Calculated properties

[r²SCAN+rVV10] Br₅IrThY₃ (Cm, monoclinic): net magnetic moment = 0.00 μB per atom
[r2SCAN meta-GGA] H₂NaPt (R3̄m, rhombohedral): net magnetic moment = 0.00 μB per atom
[vdW-DF-cx] Ge₅I₂Te₄ (C2, monoclinic): net magnetic moment = 0.00 μB per atom
[r2SCAN meta-GGA] BeIr₃P₂Zr₃ (P6̄2m, hexagonal): net magnetic moment = 0.00 μB per atom
[r2SCAN meta-GGA] Pt₅Ti₃ (Ibam, orthorhombic): net magnetic moment = 0.00 μB per atom
[r²SCAN+rVV10] O₂Sb (Pnna, orthorhombic): net magnetic moment = 0.00 μB per atom
[r2SCAN meta-GGA] Er2Th3Mg3 (Im-3m) (remark: 4f moments left out): net magnetic moment = 0.00 μB per atom
[r2SCAN meta-GGA] Ca₂Ga₂O₅ (Ima2, orthorhombic): net magnetic moment = 0.00 μB per atom
[r2SCAN meta-GGA] CCaO₃ (P2₁, monoclinic): net magnetic moment = 0.00 μB per atom
[r2SCAN meta-GGA] Lu₂NiPd (P4/mmm, tetragonal): net magnetic moment = 0.00 μB per atom
[r²SCAN+rVV10] Cs2Ni3P3 (P-6m2): net magnetic moment = 0.00 μB per atom
[r2SCAN meta-GGA] N₂ScTi₂ (Immm, orthorhombic): net magnetic moment = 0.00 μB per atom
[optB86b-vdW] C3H3O3N3 (R32): net magnetic moment = 0.00 μB per atom
[r²SCAN+rVV10] AuLi₂Pt (I4/mmm, tetragonal): net magnetic moment = 0.00 μB per atom
[r2SCAN meta-GGA] NaPo₆Te₂ (R3̄, rhombohedral): net magnetic moment = 0.00 μB per atom
[r2SCAN meta-GGA] Ba₂CuF₂Pt (R3m, rhombohedral): net magnetic moment = 0.00 μB per atom
[r²SCAN+rVV10] F₄NaPr (P3, trigonal) (remark: 4f moments left out): net magnetic moment = 0.00 μB per atom
[HSE06 hybrid DFT] inverse spinel MgGa2O4 (Imma): net magnetic moment = 0.00 μB per atom
[r2SCAN meta-GGA] Cs₂H₂Pd₃Pt (R3̄m, rhombohedral): net magnetic moment = 0.00 μB per atom
[r²SCAN+rVV10] Cu₃Te₃Tl (P6₃/m, hexagonal): net magnetic moment = 0.00 μB per atom
[r2SCAN meta-GGA] AgCaMg (P6̄2m, hexagonal): net magnetic moment = 0.00 μB per atom
[GGA-PBEsol] CaCuO₃ (Pm3̄m, cubic): net magnetic moment = 0.00 μB per atom
[r2SCAN meta-GGA] K2Au (Fm-3m): net magnetic moment = 0.23 μB per atom
[r²SCAN+rVV10] Br₃H₂K (C2/c, monoclinic): net magnetic moment = 0.00 μB per atom